rev-vdW-DF2 predicts that the band of the O-H stretch of hydrogen-bonded OH bonded to Si (one mode per cell) at the reacting site after the step O-H* + SiMe3(NMe2) → O-SiMe3* + HNMe2 on (0001) face of beta-Si<sub>3</sub>N<sub>4</sub> carrying 6.0 OH sites and 6.0 NH sites per nm² (1.5 nm² surface cell) (remark: not checked against measurements; the product may have lower forms) has an infrared intensity (per cell, field normal to the surface) of 3.6 km/mol.
rev-vdW-DF2 gives the band of the up-and-down vibration of H bonded to three Rh (one mode per cell) at the reacting site before the step Cl* + H* → HCl (earlier: HCl dissociates at a bond to H) on clean Rh(111) (1.0 nm² surface cell) (remark: not checked against measurements) an infrared intensity (per cell, field normal to the surface) of 0.1 km/mol.
r2SCAN+rVV10 gives the band of the rock of BH2 bonded to Ge (one mode per cell) at the reacting site after the step BH3(g) → BH2* + H* (at two bonded surface atoms (bare Ge and bare Ge)) on otherwise H-passivated (110) surface of Ge (1.4 nm² surface cell) (remark: not checked against measurements; the product may have lower forms) an infrared intensity (per cell, field normal to the surface) of 0.0 km/mol.
GGA-PBEsol gives the band of the bend of GeH bonded to three Si (2 modes per cell) at the reacting site after the step O-H* + MoO2Cl2 → O-MoO2Cl* + HCl on Si<sub>0.5</sub>Ge<sub>0.5</sub>(100) with OH at each dimer's Si site and H at its Ge site, arranged on alternate sides of the dimer row (1.2 nm² surface cell) (remark: not checked against measurements; one random arrangement of the alloy; the product may have lower forms) an infrared intensity (per cell, field normal to the surface) of 0.3 km/mol.